Ag3GaI6 (C2)
functional: HSE06
calculated band-gap energy: 2.5 eV